First-principles data

Task: estimate the HSE06-D3(BJ)//r2SCAN+rVV10 result for the reaction Al* + 3 F* + 3 Hhfac(g) → Al vacancy + Al(hfac)3(g) + 3 HF(g) at a top Al atom (originally bonded to 2 O and 2 F) on amorphous Al2O3 with 7.2 F per nm² (1.11 nm² cell) (remark: r2SCAN+rVV10 missed its lab check on which materials etch; one patch of a glass that a learned potential made; the surface is metastable, as it has a lower form).
Answer: overall reaction energy per atom removed 1.75 eV

Task: estimate the ωB97M-V//r2SCAN+rVV10 result for the reaction Hf* + 4 F* + 3 Al(CH3)3(g) → Hf vacancy + HfF(CH3)3(g) + 3 AlF(CH3)2(g) at a top Hf atom (originally bonded to 6 F) on HfF4 (100) surface (1.52 nm^2 surface supercell) (remark: r2SCAN+rVV10 missed its lab check on which materials etch).
Answer: overall reaction energy per atom removed 4.36 eV

Q: What does rev-vdW-DF2//r2SCAN+rVV10 give for the reaction Al* + 3 F* + 2 SiI4(g) → AlFI2(g) + 2 SiFI3(g) at the added Al atom (originally bonded to 5 F) on alpha-AlF3 (01-12) slab with one surplus AlF3 formula unit on the surface (1.92 nm^2 surface supercell) (remark: r2SCAN+rVV10 missed its lab check on which materials etch)?
A: The overall reaction energy per atom removed is 2.54 eV.

Task: estimate the ωB97M-V//r2SCAN+rVV10 result for the reaction Ni* + 2 Cl* + C2H6(g) → Ni vacancy + NiCl(C2H5)(g) + HCl(g) at a top Ni atom (originally bonded to 5 Cl) on NiCl2 (10-14) surface (1.44 nm^2 surface supercell) (remark: r2SCAN+rVV10 missed its lab check on which materials etch; another spin state is close in energy).
Answer: overall reaction energy per atom removed 5.35 eV

Task: estimate the RPBE//r2SCAN+rVV10 result for the etch reaction InF3(s) + PMe3(g) → InF3(PMe3)(g) of solid InF3 (space group R-3c) (remark: only r2SCAN+rVV10 has a lab check's verdict).
Answer: overall reaction energy per atom removed 0.64 eV

Task: estimate the ωB97M-V//r2SCAN+rVV10 result for the reaction Ga* + 3 F* + Hhfac(g) → Ga vacancy + GaF2(hfac)(g) + HF(g) at a top Ga atom (originally bonded to 5 F) on amorphous-phase GaF3 (1.39 nm^2 surface supercell) (remark: r2SCAN+rVV10 missed its lab check on which materials etch; one site of one small amorphous model).
Answer: overall reaction energy per atom removed 2.14 eV

Q: What does r2SCAN+rVV10 give for the reaction In* + 3 F* + NH3(g) → In vacancy + InF3(NH3)(g) at a top In atom (originally bonded to 3 O and 3 F) on fluorinated bixbyite In2O3(111), with 3.4 F per nm² (1.78 nm² cell) (remark: not checked against measurements)?
A: The overall reaction energy per atom removed is 5.09 eV.

Task: estimate the rev-vdW-DF2//r2SCAN+rVV10 result for the reaction Sr* + 2 F* + 2 CH4(g) → Sr vacancy + Sr(CH3)2(g) + 2 HF(g) at a top Sr atom (originally bonded to 7 F) on SrF2 (111) surface (1.29 nm^2 surface supercell) (remark: r2SCAN+rVV10 missed its lab check on which materials etch).
Answer: overall reaction energy per atom removed 11.70 eV